1. cubic Al12 Nb1 [Im-3, #204]: RPBE (remark: −1.22 eV and −0.68 eV on other faces) ΔE_N (RPBE) -1.16 eV
2. orthorhombic La2 Ni3 [Cmce, #64]: r2SCAN formation enthalpy -0.27 eV/atom
3. anatase-type ZrO2, compare: structure: PBEsol against the same structure relaxed again PBEsol energy relative to the lower-energy structure in its trial report 52 meV per atom
4. V6O7 [R-3]: r2SCAN mass per unit volume 5.32 g/cm3, ΔE vs. competing phases 7 meV per atom, crystal binding energy relative to isolated atoms 6.11 eV/atom
5. monoclinic As7 Mo10 [Pm, #6]: r2SCAN volume 17.4 Å3/atom
6. triclinic Cu4 S20 Sc10 Tl5 [P-1, #2]: r2SCAN+rVV10 magnetic moment 0.00 μB/atom
7. monoclinic Mg3 N4 W1 [Cm, #8]: HSE06 theoretical smallest direct band-gap energy Eg,dir 4.26 eV, theoretical Eg (with SOC) 4.26 eV, mass per unit volume 5.04 g/cm3, ΔE vs. competing phases 29 meV per atom
8. orthorhombic O4 Ti3 [Pmmm, #47]: r2SCAN+U mass per unit volume 4.57 g/cm3, ΔE vs. competing phases 71 meV per atom
9. monoclinic ordered Ga0.5Al0.5BO3 [C2/c, #15], substitutional F impurity at the O site: the study of a defect (r2SCAN, against HSE06's band edges) mid-gap defect formation energy in the most favourable chemical-potential limit 1.05 eV
10. tetragonal ordered BeSn0.5Si0.5As2 [I-4, #82]: r2SCAN+rVV10 K0 77 GPa
11. tetragonal Fe1 Mn2 Rh4 Sb1 [P4/mmm, #123]: r2SCAN magnetic moment 0.58 μB/atom
12. cubic Ba2 La2 Sb3 [I2_13, #199]: r2SCAN+rVV10 theoretical energy band gap 0.00 eV
13. triclinic Ag8 F48 La1 Mn7 [P1, #1]: r2SCAN+U (remark: the magnetic order is undecided) magnetic moment 0.19 μB/atom
14. cubic Al1 Cu4 Sc1 [F-43m, #216]: r2SCAN volume 13.6 Å3/atom
15. rhombohedral ordered CuSiAsSe0.25S0.75 [R3m, #160], (10-14) surface: r2SCAN (remark: may be polar) surface formation energy 0.67 J m-2
16. monoclinic As2 Os1 Se1 [P2_1/c, #14], temperature: 300, doping: 20: r2SCAN Nv*K* for electrons (n = 10²⁰ cm⁻³, T = 300 K) 0.9, n-type power factor anisotropy at 300 K (best-axis peak over worst-axis value at the same doping) 3.3, p-type Fermi surface complexity factor Nv*K* at 10²⁰ cm⁻³ and 300 K 1.3, peak σS² along the most favourable axis relative to σS² along the least favourable axis at equal p-type doping (300 K) 3.7, two-signed Seebeck coefficient at 300 K 0.0 uV/K
17. triclinic Lu4 O36 Re1 Ta11 [P1, #1]: r2SCANh theoretical energy band gap 1.52 eV
18. tetragonal Al1 Ga26 Nb1 O5 Sr1 Ti8 [I4mm, #107], (001) surface: r2SCAN surface formation energy 0.38 J m-2
19. monoclinic Co3 Li5 Ni1 O12 Si3 [Pc, #7]: r2SCAN+U maximum local moment m_max 2.52 Bohr magnetons, saturation magnetic polarisation Js 0.00 T, E(lowest non-FM order) − E(FM) -3.9 meV per magnetic atom
20. rhombohedral Ca2 O6 Pb1 Zr1 [R-3, #148]: DD-r2SCANH with spin-orbit coupling theoretical energy band gap 4.48 eV
21. orthorhombic In2 O11 Zn8 [Immm, #71]: HSE06 theoretical smallest direct band-gap energy Eg,dir 2.31 eV
22. monoclinic Cu1 Li1 Se4 Y2 [P2/m, #10]: r2SCAN electronic dielectric permittivity εel (r2SCAN meta-GGA) 7.02
23. rhombohedral Ca2 Cl2 F4 N6 Th5 [R-3m, #166]: r2SCAN+rVV10 mass per unit volume 7.35 g/cm3, ΔE vs. competing phases 75 meV per atom, crystal binding energy relative to isolated atoms 6.52 eV/atom
24. orthorhombic Co1 Hf3 Si3 [Cmcm, #63]: r2SCAN volume 15.7 Å3/atom